Cr2Mn3H5 (chromium manganese hydride) (P-3m1), (01-11)-oriented surface by r²SCAN → surface energy γ 1.3 J m⁻²
LiTlBr4 (lithium thallium bromide) (P21/c), (13-3)-oriented surface by r²SCAN+rVV10 → surface energy γ 0.2 J m⁻²
Cu3BeTe4 (copper beryllium telluride) (I-42m), (101)-oriented surface by r²SCAN+rVV10 → surface energy γ 0.6 J m⁻²
Sc2TiMn3Si3 (Amm2), (051) surface by r²SCAN → surface energy γ 1.9 J m⁻²
TiPdAu3 (Cm), (11-2) surface by r²SCAN → surface energy γ 1.5 J m⁻²
SrCaNi2O4 (I4/mmm), (110) surface by r²SCAN → surface energy γ 0.9 J m⁻²
FeCoSi (P-62m), (21-31) surface by r²SCAN → surface energy γ 2.2 J m⁻²
Ce-Sm-Ru compound CeSm2Ru2 (C2/c), (201)-oriented surface by r²SCAN → surface energy γ 1.1 J m⁻²
Fe3Co4 (R-3), (11-20) surface by r²SCAN → surface energy γ 2.8 J m⁻²
Pd-Tl compound PdTl (P213), (210)-oriented surface by r²SCAN → surface energy γ 0.7 J m⁻²
Ir3B (iridium boride) (R-3c), (01-12)-oriented surface by r²SCAN → surface energy γ 2.0 J m⁻²
SrCoGe (strontium cobalt germanide) (I41md), (112)-oriented surface by r²SCAN → surface energy γ 0.8 J m⁻²
NbVTe4 (niobium vanadium telluride) (P-3m1), (0001)-oriented surface by r²SCAN → surface energy γ 0.1 J m⁻²
MnAl3 (Pm-3m), (110) surface by r²SCAN → surface energy γ 1.2 J m⁻²
HfFe4Si2 (hafnium iron silicide) (Pnnm), (110)-oriented surface by r²SCAN → surface energy γ 2.3 J m⁻²
Cs2P2Si(100) surface (Ibam) by r²SCAN → surface energy γ 0.2 J m⁻²
La-Hg compound LaHg2 (P63/mmc), (11-23)-oriented surface by r²SCAN → surface energy γ 0.8 J m⁻²
Ti4SiN3 (P63/mmc), (10-12) surface by r²SCAN → surface energy γ 1.9 J m⁻²
Ra4Bi2O9 (radium bismuth oxide) (P-1), (101)-oriented surface by r²SCAN (remark: may be polar) → surface energy γ 0.8 J m⁻²
cubic PbZrO3 (Pm-3m), (100) surface by r²SCAN → surface energy γ 0.7 J m⁻²
CNTa3(10-12) surface (P3m1) by r²SCAN → surface energy γ 2.4 J m⁻²
Al2IrO6 (aluminum iridium oxide) (P-31m), (11-22)-oriented surface by r²SCAN → surface energy γ 1.7 J m⁻²
Cs-Pt-Hg compound Cs2PtHg (P-3m1), (02-21)-oriented surface by r²SCAN → surface energy γ 0.3 J m⁻²
O5SbThY3(105) surface (Imm2) by r²SCAN → surface energy γ 0.8 J m⁻²
HfMnNiSi2Ti(101) surface (P21/m) by r²SCAN+rVV10 → surface energy γ 2.7 J m⁻²
PaOs3B (protactinium osmium boride) (P-6m2), (11-20)-oriented surface by r²SCAN → surface energy γ 1.9 J m⁻²
V-Tc-Mn-Ru compound V3Tc3MnRu (R3m), (10-10)-oriented surface by r²SCAN+rVV10 → surface energy γ 3.5 J m⁻²
FPb2Sb(01-12) surface (R-3m) by r²SCAN+rVV10 → surface energy γ 0.4 J m⁻²
W2Fe6C (tungsten iron carbide) (Pmmm), (201)-oriented surface by r²SCAN → surface energy γ 2.6 J m⁻²
Zn2Co3ReAsS7 (P-43m), (111) surface, no spin by r²SCAN (remark: may be polar) → surface energy γ 1.2 J m⁻²
LiCu2NbS4 (lithium copper niobium sulfide) (I-4), (100)-oriented surface by r²SCAN (remark: perhaps lowered by a distortion) → surface energy γ 0.5 J m⁻²
W-Ir compound WIr (Pnma), (102)-oriented surface by r²SCAN → surface energy γ 3.0 J m⁻²